Calculated properties

When the (001) surface of Co3PtNi2 (I41/amd) (10.5 Å thick) is calculated with SOGGA (remark: doubtful), the spin polarization around the Fermi energy is -79.05 %. When Ba3Fe2O8 (R-3m) is calculated with MS-B86bl, the spin polarization around the Fermi energy is 83.27 % and the largest atomic spin magnetic moment is 2.219 μ_B. When LaMnOTe2 (C2/m) is calculated with mBEEF (remark: not the ground state; doubtful: the average over energy may be far from the value at the Fermi level itself, and can even change the other way), the spin polarization around the Fermi energy is 69.65 %. We ran r2SCAN on F substituting for Cl (FCl) in a sheet of OsO2Cl2 (1 out of 8) and found that its spin polarization around the Fermi energy is -13.77 %. When a neutral Zn-on-Ta antisite (ZnTa) in TaMn4Zn (F-43m) (24-atom supercell) is calculated with LDA, the spin polarization around the Fermi energy is 3.54 %. We ran TASK on Sn substituting for Nb (SnNb) (site 5 of 5) in TaNb5Co7 (R3m) (20% Sn-doped) and found that its spin polarization around the Fermi energy is -35.97 % and its largest atomic spin magnetic moment is 1.879 μ_B. We ran LDA on the (001) surface of Fe4Al3 (I4/mmm) (9.8 Å thick) (remark: doubtful) and found that its spin polarization around the Fermi energy is -29.68 %. We ran BEEF-vdW on ZrTaCo4 (F-43m) and found that its spin polarization around the Fermi energy is -19.32 % and its largest atomic spin magnetic moment is 0.486 μ_B. We ran r2SCAN+D3(BJ) on ZrTaNbMoS8 (Pmm2) and found that its spin polarization around the Fermi energy is 20.77 %, its Voigt–Reuss–Hill shear modulus is 27.53 GPa, its polycrystalline Young's modulus (Hill) is 70.09 GPa, its largest atomic spin magnetic moment is 0.438 μ_B, its mixing energy relative to ZrTa2MoS8 and ZrNb2MoS8 in the Pmm2 structure is 2.133 meV atom⁻¹ and its ν (Hill average) is 0.273. When Co substituting for vanadium (Co(V)) (site 1 of 3) in TiV3O6 (R3m) (1 out of 9) is calculated with r2SCAN, the spin polarization around the Fermi energy is -1.90 %, the net μ_spin per cell is 7.024 μ_B and the largest atomic spin magnetic moment is 2.102 μ_B. We ran v2-sregTM on Cd substituting for Al in TiFe2Al (P4/mmm) (12.5% Cd) (remark: doubtful: the average over energy may be far from the value at the Fermi level itself, and can even change the other way) and found that its spin polarization around the Fermi energy is -50.30 %. We ran PBEsol on Sr2NiZn2P3 (P63/mmc) (remark: doubtful) and found that its spin polarization around the Fermi energy is -1.94 %. We ran OFR2 on Y substituting for Ca (Y(Ca)) in Ca6VO8 (Fm-3m) (1 out of 12) and found that its spin polarization around the Fermi energy is 99.87 %, its net μ_spin per cell is 3 μ_B and its largest atomic spin magnetic moment is 1.350 μ_B. We ran PBEsol on the (110) surface of MnNiSn (F-43m) (4.1 Å thick) (remark: doubtful) and found that its spin polarization around the Fermi energy is -49.96 %. When Ni3Pt5Pd6Al2 (C2) is calculated with PBEsol, the spin polarization around the Fermi energy is -18.48 %, the largest atomic spin magnetic moment is 0.556 μ_B and the mixing energy relative to Pt4Pd3Al and Ni4Pd3Al in the I4/mmm structure is -8.805 meV atom⁻¹. We ran r2SCAN on the neutral Ag vacancy (VAg) (site 2 of 2) in Ag2MnAlS4 (I-4) (32-atom supercell) and found that its spin polarization around the Fermi energy is 91.40 %, its net μ_spin per cell is 15 μ_B and its largest atomic spin magnetic moment is 3.939 μ_B.